α-quartz SiO2 (P3221), Ge on Si's site next to a vacancy of O, net spin 1 μB at charge -1 and 0 μB at charge -2 by DFT-HSE06 (remark: the same atoms are lower as another defect) => transition level above valence band (-1/-2) 7.29 eV, transition level below conduction band (-1/-2) 0.53 eV
bilayer of α-In2Se3-type Al2Se3 (fourfold side down) on α-In2Se3-type Al2Se3 (fourfold side up) in AcBbA AcCbA stacking, sites lettered from the bottom, anions in capitals by optB86b-vdW (remark: not checked against measurements; sensitive to the choice of valence shells) => energy relative to AcBbA BaAcB stacking 67.55 meV per unit cell, interlayer spacing between the facing atomic planes 3.891 Å
layered hexagonal (held flat) AlN with Mg on 8.33% of the cation sites and Ti on 8.33% of the cation sites, clamped to the wurtzite phase's (0001) plane at +2% biaxial strain, one quasi-random Al40Mg4Ti4N48 cell by DFT-PBEsol (remark: not checked against measurements) => energy relative to the wurtzite film 152.4 meV per formula unit
hydroxylated rutile SnO2(110), with 4.7 terminal OH and 4.7 bridging OH per nm², reaction O-H* + Sn(hmds)2 → O-Sn(hmds)* + SiMe3(NHSiMe3) (first ligand exchange; hmds = bis(trimethylsilyl)amido), 1.29 nm² cell by r2SCAN+rVV10 (remark: this method missed its lab check on barriers; crowded by its periodic images; other bonds change too; sensitive to the slab's thickness) => activation barrier (from the adsorbed state) 0.36 eV, transition-state energy (relative to the separated reactants) -0.90 eV, reverse barrier (from the adsorbed products) 0.83 eV
single Cu adatom on monolayer h-BN under 3% of biaxial tension by r2SCAN+rVV10 => distance to the nearest B atom (at the easiest hop's saddle) 2.20 Å, height above the clean surface's outermost atom (at the easiest hop's saddle) 2.16 Å, Bader charge (at the easiest hop's saddle) 0.04 e, magnitude of its Hirshfeld spin moment (at the easiest hop's saddle) 0.78 μB
Si•(Si₂Ge) dangling bond near the HfO2/SiO2/Si0.75Ge0.25(001) interface with the Si0.75Ge0.25 held to the Si in-plane lattice, 0.4 Å into the Si0.75Ge0.25 from interface 1, the upper (001) face of Si0.75Ge0.25 against SiO2, total charge 0, reaction: Si• + HF → Si-F + H by DFT-r2SCAN (remark: one path at one site in one model; not checked against measurements) => reaction energy from separated reactants to separated products 0.21 eV
transition state of the gas-phase protolysis Ni(acac)2 + HI → Ni(acac)I + Hacac, triplet path; Hacac: acetylacetone (enol), acac: acetylacetonate by ωB97X-V => magnitude of the imaginary frequency 462 cm-1, total Hirshfeld charge on the first reactant's atoms 0.31 e, net spin population on the first reactant's atoms 2.00
Ta2C (P-3m1), Cl migration by the interstitial mechanism, at rest Cl takes a site of C and pushes that atom out by DFT-r2SCAN (remark: not checked against measurements; the lowest interstitial has a host atom off its site, which may take a high barrier to reach; in the undisturbed crystal it would dissolve less, bind to vacancies more strongly and perhaps move faster; one hop wasn't confirmed by a DFT saddle, so a barrier may be higher; reaching this path from the most stable site may cost more) => migration barrier for diffusion in three dimensions (without zero-point energy) 3.70 eV, migration barrier for diffusion in three dimensions (with zero-point energy) 3.69 eV
initially bare amorphous HfO2, then modified (added HCl: 2.5 per nm²), recoil ejection of Hf from the surface, kick along the outward normal to the Hf atom, which has 5 Hf-O and 2 Hf-Cl bonds to the surface and lies 1.56 Å below the highest atom, 1.19 nm² cell at 0 K by r2SCAN molecular dynamics (remark: not checked against measurements; may be off, as the trajectory didn't conserve energy well; it passes close to another atom; a learned potential made the glass; from the kinematics of one elastic head-on hit from behind, so not a sputtering threshold) => minimum He ion energy to give the threshold recoil 217 eV, minimum Ne ion energy to give the threshold recoil 51.1 eV, minimum Ar ion energy to give the threshold recoil 31.2 eV, minimum Kr ion energy to give the threshold recoil 21.4 eV, minimum Xe ion energy to give the threshold recoil 19.1 eV, minimum electron energy to give the threshold recoil 835 keV
Al3Zr (I4/mmm), free-standing 0.48 nm diameter [110] nanowire, D023 structure, 6 atoms per repeat, as Al4Zr2, 300 K, current along the wire by RPBE on rescaled r2SCAN geometries (remark: not checked against measurements; very sensitive to the Fermi level) => ballistic conductance (Fermi level shifted by -0.2 eV) 1.91 G₀, ballistic conductance (Fermi level shifted by -0.1 eV) 1.19 G₀, ballistic conductance (Fermi level shifted by +0.1 eV) 2.35 G₀, ballistic conductance (Fermi level shifted by +0.2 eV) 2.21 G₀
triply Si-backbonded Si dangling-bond defect with additional S close to where HfO2 meets the (001) face of silicon, 0.6 Å into the Si from interface 1, the upper (001) face of Si against HfO2 by DFT-HSE06 (remark: one site in one model; the site was built around H, so may be tight; a lower structure may be missing; the passivant also bonds to other atoms; the defect moves or rebonds away from this site; not checked against measurements) => passivation reaction energy (negative if exothermic) exchanging atoms with orthorhombic S8 (Fermi level at mid-gap of Si) -1.05 eV, passivation reaction energy (negative if exothermic) from H2S, releasing H2 (Fermi level at mid-gap of Si) -0.62 eV
dissociation of [Hg(CH3N5)(OH)(H2O)2]⁺ into [Hg(CH2N5)(OH)(H2O)2] and H⁺ in aqueous solution, ligand, in any protonation state: 5-aminotetrazolate by r2SCAN-D4/SMD//B3LYP-D4 with 12 explicit outer waters (remark: the same calculation in ωB97M-V/SMD missed its lab check; the method's mean absolute error on like measurements is 2.6 log units) => pKa at 25 °C 3.2
polar orthorhombic HfO2 (space group 29) with cation-site Al at 12.5% and compensating O vacancies on 3.12% of the O sublattice, clamped to the polar phase's (001) plane at +2% biaxial strain, in its own lowest orientation, one quasi-random Hf28Al4O62 cell by HSE06 on r2SCAN+rVV10 geometries (remark: not checked against measurements; a more distorted form of the stress-free polar phase is lower; the best-oriented polar phase is strongly distorted) => energy relative to the polar Pca21 film -17.1 meV per formula unit
cubic zinc telluride(1 1 1) surface (F-43m, no. 216), 21.2 Å slab, with a stepped cut in a cell of 8.65 × 8.65 Å at 60°, on one of the slab's two faces, for the Te atom 0.03 Å below the outermost atom by DFT-r2SCAN (remark: may depend on the slab's thickness) => Bader charge -0.51 e, shortest Te-Zn distance 2.542 Å
Si–Si cleavage step in silicon wet etching by aqueous OH⁻ with N(CH3)4⁺ (cluster model Si(SiH3)2F-SiH3), 3 further explicit waters, etchant at 1 mol/L, its parts already together, associative path by PBE0-D3(BJ)/SMD//B3LYP-D4 (remark: this method missed its lab check; in ωB97M-V/SMD it lies below a neighboring minimum, so is no barrier from that side; a structure keeps a stray imaginary mode) => Gibbs energy of the first transition state relative to the separated reactants (Si-O forms and H transfer, 25 °C) 17.8 kJ/mol
polar Pca2_1 Hf0.5Zr0.5O2(001) slab between the N faces of two TiN(111) electrodes shorted together, 8 cation planes thick, ordered alloy, rock-salt TiN strained to fit the film, abrupt single-domain model, polarization counted from cubic fluorite, with 1 O added for each outermost cation at its top interface by spin-polarized r2SCAN+rVV10 on geometries relaxed without spin (remark: not checked against measurements; an electrode reconstructed) => energy difference between the polarities (polarized up minus down) -0.11 J/m²
Al(C2H5)3 adsorbed on the Al-terminated Al3Ta(110) surface pre-covered by 17.9 Ta nm⁻², 1.4 nm² cell by rev-vdW-DF2 (remark: an adsorbed state may be short-lived; it may split as it lands) => net Bader charge on the adsorbate -0.68 e, work function change on adsorption -0.88 eV, highest harmonic wavenumber of the adsorbate 2964 cm-1
clean Ru(0001) surface, band of the C-H stretch of CH3 bonded to N (the 3rd highest in wavenumber of 5 such; one mode per cell) at the reacting site after the step Hf(NMe2)4 → Hf(NMe2)3* + NMe2*, 1.0 nm² cell by DFT-PBEsol (remark: not checked against measurements; the product may have lower forms) => infrared intensity (per cell, field normal to the surface) 0.1 km/mol
Mg/Hf co-doped rocksalt Al0.75Sc0.25N with 2.08% Mg and 2.08% Hf on the cation sites, stress-free, one quasi-random Al34Sc12HfMgN48 cell by DFT-PBEsol (remark: the same calculation in r2SCAN+rVV10 missed its lab check) => energy relative to the wurtzite phase 64.4 meV per formula unit
cubic gallium(III) antimonide, interstitial Cu, charge +1, no free-carrier scattering, 1e20 defects/cm³, 300 K, relaxation-time approximation by PBEsol (partly with r2SCAN force constants) + T-matrix and Boltzmann transport (remark: the same calculation in r2SCAN missed its lab check on dopants that give free carriers; the defect's scattering is probably a little low; the host's gap nearly or wholly closes in this functional) => phonon frequency (below which 50% of the heat is carried) 0.96 THz, phonon mean free path (below which 50% of the heat is carried) 430 nm
the reaction Mo(CH2CHCH2)Cp(CO)2* → Mo(CH2CHCH2)Cp(CO)* + CO* on Mo(110) precovered with 4.6 NH per nm², 1.75 nm² cell by rev-vdW-DF2 (remark: this method missed its lab check on clean surfaces' barriers; the barrier may be too high, as the path starts above the reactants' lowest state) => activation barrier from the adsorbed reactant 0.67 eV, energy of the transition state relative to the gas-phase reactant -4.10 eV, energy of the transition state less that on the clean surface, both relative to the gas 0.69 eV
cubic copper (Fm-3m, no. 225), atomic I adsorbate on the (111)-oriented surface, unreconstructed, with the B step (close-packed, with a triangular microfacet), on the vicinal (332) surface with terraces 11.7 Å wide, one I per 7.6 Å of step, with I at the step, bonded to 2 Cu of the step's edge, 2 Cu of the terrace and 1 Cu of the step's foot by DFT-PBEsol => height above the unrelaxed step edge 0.45 Å, offset from the unrelaxed step edge towards the lower terrace 2.22 Å, shortest I-Cu distance 2.66 Å
substitutional Sc on the Si site 4.5 Å below the Mo/Si-terminated (110) surface of tetragonal MoSi2 by rev-vdW-DF2 => height of Sc above the clean surface's top atoms -4.49 Å, displacement of Sc from the lattice site 0.09 Å, distance from Sc to the nearest Si 2.66 Å, distance from Sc to the nearest Mo 2.68 Å, Bader charge of Sc 1.28 e, largest displacement of a host atom 0.15 Å
polar o-phase (Pca21) Hf0.5Zr0.5O2 (100) film with 6 layers of metal ions and vacuum on both sides, polar axis c, Hf and Zr in alternate planes, 1×2 cell, bare, doped with 2 In for Hf and 1 O vacancy per 51 Å² cell, dopants in the outermost cation layer at the face with the lower vacuum level before doping by r2SCAN on r2SCAN+rVV10 geometries (remark: the same calculation in r2SCAN+rVV10 missed its lab check; the doped film is only metastable; the doped film is only metastable with the dopants in the middle; includes a rearrangement of a face with the dopants in the middle) => segregation energy from the film's middle (negative if favorable) -0.584 eV per In
amorphous In2O3, O atom (bonded to 4 In; 3.16 Å from the defect) at interstitial H (charge -1; as H on metal; nearest metals In at 1.7 Å, In at 3.1 Å, In at 3.1 Å, In at 3.2 Å and In at 3.5 Å) by LAK on r2SCAN geometries (remark: such values missed their lab check; a learned potential made the glass; usually not the lowest form at this charge; includes a lasting rearrangement of the glass) => quadrupole coupling C_Q of ¹⁷O -2.15 MHz
4H-SiC (P63mc), B on Si's site next to Ga on Si's site, in its lowest form at each charge by DFT-HSE06 (remark: not checked against measurements) => relaxation volume (charge 0) -1.2 Å³, slope of the formation energy with tensile biaxial strain in the (001) plane (charge 0) 75 meV/%, slope of the formation energy with tensile strain under uniaxial stress along [100] (charge 0, minimum over orientations) -9 meV/%, slope of the formation energy with tensile strain under uniaxial stress along [100] (charge 0, maximum over orientations) 90 meV/%
a parallel bilayer of CdCl2 on ZrSe2 in AbC BcA stacking, sites lettered from the bottom, anions in capitals, strained to a common lattice by HSE06 on r2SCAN+rVV10 geometries (remark: not checked against measurements) => calculated band gap 1.22 eV
Au single adatom on wurtzite-structure ZnO (10-10), no adsorbates by transition-state theory on r2SCAN+rVV10 (remark: this method missed its lab check on barriers) => rate per path of hopping in the second easiest direction (25 °C) 470 s⁻¹, rate per path of hopping in the second easiest direction (100 °C) 46000 s⁻¹, rate per path of hopping in the second easiest direction (250 °C) 8.8e+06 s⁻¹, rate per path of hopping in the second easiest direction (400 °C) 1.6e+08 s⁻¹
(111)-oriented bixbyite-phase Y2O3 with HBr adsorbed on its previously bare surface at an areal density of 4.6 nm⁻², 1.94 nm² cell by r2SCAN+rVV10 (remark: a rebuilt layer, which a real surface needn't reach) => number of broken back bonds in the cell 4
the aqueous cleavage of the Si-O bond of Si-OH at a bridgehead of the cage Si(OSiH2O)3SiH (a cluster model of SiO2) by water, 3 further explicit waters, in pure water, associative path by r2SCAN-D4/SMD//B3LYP-D4 (remark: this method missed its lab check) => Gibbs energy of the reactant complex relative to the separated reactants (25 °C) 12.3 kJ/mol, Gibbs energy of the first intermediate relative to the separated reactants (adduct, 25 °C) 47.9 kJ/mol, Gibbs energy of the second intermediate relative to the separated reactants (adduct, 25 °C) 74.3 kJ/mol, Gibbs energy of the third intermediate relative to the separated reactants (adduct, 25 °C) 45.0 kJ/mol, Gibbs energy of the fourth transition state relative to the separated reactants (Si-O breaks, 25 °C) 49.7 kJ/mol, Gibbs energy of the product complex relative to the separated reactants (25 °C) 12.5 kJ/mol
O at the Σ17 (530)[001] symmetrical tilt grain boundary in body-centred cubic W, one solute atom per 0.88 nm² by DFT-r2SCAN (remark: only its sign was checked against measurements) => Rice-Wang change in the work of separation per solute atom (negative if embrittling) (solute at its most stable site on either fracture surface) -2.88 eV, change in the work of separation per area (solute at its most stable site on either fracture surface) -0.53 J/m²
rocksalt magnesium monoxide, Li-on-Mg substitution neighboring a F-on-O substitution, charge 0, atom: O with 1 Li at 2.00 Å and 5 Mg at 2.04 to 2.08 Å, 2.0 Å from the defect by r2SCAN ΔSCF (remark: such values missed their lab check) => core-level O 1s binding-energy shift (relative to the perfect crystal) -0.33 eV, initial-state part of the O 1s shift (relative to the perfect crystal) -0.37 eV, final-state (screening) part of the O 1s shift (relative to the perfect crystal) 0.04 eV